compound	system	functional	remark	Mn solute magnetic moment [μ_B]
Mn at the Σ7 (321)[-111] symmetric tilt grain boundary in bcc Mo	substituting for Mo, 5.38 solute atoms per nm²	r²SCAN	the solute changed the boundary's structure; the functionals differ on the solute's moment	2.18